Crystal  Space group  System  Functional  Remark  Result
amorphous phase of In-Ga-Zn-O with 4:1:1 cation stoichiometry  -  O atom (bonded to 3 In; 3.80 Å from the defect) at an O vacancy (charge 0; the missing O was bonded to 4 In; nearest metals In at 1.8 Å, In at 2.0 Å, In at 2.4 Å, In at 2.7 Å and In at 3.6 Å)  r2SCAN  not checked against measurements; a learned potential made the glass; it may ionize in a larger cell; with the core hole its sign may differ  initial-state O 1s core-level shift (CLS) from the mean O binding energy in the defect-free film -0.26 eV; initial-state O 1s core-level shift (CLS) from the same atom's binding energy in the pristine structure -0.07 eV
reaction NiCp(NO)(g) + 5 H2O(g) → Ni(s) + 5 CO(g) + 15/2 H2(g) + NO(g)  -  -  r2SCAN+rVV10//rev-vdW-DF2  this method missed its lab check, putting depositions too far uphill  reaction energy from total electronic energies 9.42 eV; Gibbs free energy change at 200 °C for gaseous reactants and products each at 1 bar 3.00 eV; Gibbs free energy change at 300 °C for gaseous reactants and products each at 1 bar 2.01 eV; Gibbs free energy change at 400 °C for gaseous reactants and products each at 1 bar 1.00 eV
freestanding (100)-oriented antipolar Pbca Hf$_{0.5}$Zr$_{0.5}$O$_{2}$ thin film with a thickness of 6 cation layers  -  orientation given in the axes of a 10.0 × 5.2 × 5.1 Å cell, Hf planes alternating with Zr planes, 1 HF per surface, in-plane cell area 27 Å²  r2SCAN on r2SCAN+rVV10 geometries  not checked against measurements; sensitive to the arrangement of H  vacuum-level difference ΔE$_{vac}$ between the two sides (absolute value) 0.02 eV
OH-terminated α-cristobalite SiO$_{2}$(101) with 4.9 single Si-OH groups per nm²  -  band of the Si-O stretch of OH bonded to Si (mixed with the motion of the slab's own bonds; bend of OH bonded to Si; 7 modes per cell) at the reacting site after the step O-H* + RuCpEt(CO)2 → O-Ru(C5H5)(CO)2* + C2H6, lateral cell size 1.6 nm²  PBEsol  the product may have lower forms  average interatomic distance in the bonds that stretch 1.638 Å
hydroxylated α-Al$_{2}$O$_{3}$(0001) with a bridging OH density of 15.3 nm⁻²  -  band of the bend of OH bonded to two Al (the 3rd highest in wavenumber of 3 such; one mode per cell) at the reacting site after the step O-SiMe3* + Al2Me6 → O-Al2Me5* + SiMe4 (earlier: SiMe3(NMe2) binds at O-H and loses NMe2 as HNMe2), lateral cell size 1.4 nm²  rev-vdW-DF2  not checked against measurements; the product may have lower forms; less sure, as it couples to atoms that were held  out-of-plane IR intensity per cell 23 km/mol
free-standing 1T-HfS$_{2}$ monolayer with Zn at the Hf site  -  -  dielectric-dependent range-separated hybrid r2SCAN  one charge is never the lowest in HSE06 (negative U); such values missed their lab check  charge-state transition level (0/-) referenced to the VBM 1.78 eV; charge-state transition level (0/-) under the CBM 1.28 eV; (0/-1) charge transition level relative to the vacuum level -5.72 eV; charge-state transition level (-/2-) referenced to the VBM 1.26 eV; charge-state transition level (-/2-) under the CBM 1.80 eV; (-1/-2) charge transition level relative to the vacuum level -6.24 eV
2H-WS2 (P63/mmc) with C on 2.08% of the S sites (7.7×10²⁰ cm⁻³)  -  bulk layered crystal, periodic array of neutral dopants, at the undoped r2SCAN+rVV10 lattice, no spin-orbit coupling  r2SCAN on r2SCAN+rVV10 geometries  not checked against measurements  E$_{C}$(doped) − E$_{C}$(undoped) with the host cores aligned 0.073 eV; remaining spectral weight at the bottom of the conduction band 91 %; CBM weight on C 0.4 %
P42/nmc-phase ZrO$_{2}$ whose cation sites are 6.25% Lu and whose O sites are 1.56% vacant, the vacancies compensating the dopant  -  on a (111) polar-phase template at 0% epitaxial strain, in its own energetically favored orientation, one Zr$_{30}$Lu$_{2}$O$_{63}$ quasirandom configuration  r2SCAN+rVV10  this method missed its lab check  energy above the polar Pca2_1 film 4.0 meV per formula unit
CuAu-I GaAlAs$_{2}$  -  substitutional rhodium on the aluminum site ($\mathrm{Rh_{Al}}$), ordered compound, μ$_{i}$ set to the pure elements  r2SCAN with HSE06 band edges  not checked against measurements  formation energy ΔE$_{f}$ with the Fermi level at the center of the bandgap 2.37 eV; q minimizing the formation energy E$_{f}$(q) at E$_{F}$ = E$_{g}$/2 above the VBM 0.00 e
monoclinic HfO2  P21/c  C on O's site next to W on Hf's site, charge +2, on the O site with 3 Hf at 2.04 to 2.14 Å, atom: C with 1 O at 1.48 Å, 1 W at 1.88 Å and 1 Hf at 2.33 Å, part of the defect  HSE06 ΔSCF on r2SCAN geometries  such values missed their lab check  C 1s binding energy minus that of interstitial carbon in charge state +4 -7.68 eV
amorphous In-Zn oxide (In:Zn = 5:1)  -  In atom (neighbours O at 2.07, 2.13, 2.18 and 2.19 Å; H at 1.85 Å; nearest metal In at 3.15 Å; 1.85 Å from the defect) at an O vacancy holding two H (charge 0; as two H on metals; the missing O was bonded to 3 In; nearest metals In at 2.0 Å, In at 2.1 Å, In at 2.2 Å, In at 3.3 Å and Zn at 3.3 Å)  HSE06 ΔSCF on r2SCAN geometries  not checked against measurements; a learned potential made the glass  In 3d core-level shift (CLS) from the mean In binding energy in the pristine film 0.46 eV
PbZrO3  Pbam  Nb on Pb's site, on the 4h site with 8 O neighbours at a mean 2.73 Å  HSE06  less sure for a partly filled d or f shell; an unsure finite-size correction; the host's gap is unsure  charge-state transition level (+/5-) referenced to the VBM 3.54 eV; charge-state transition level (+/5-) under the CBM 0.39 eV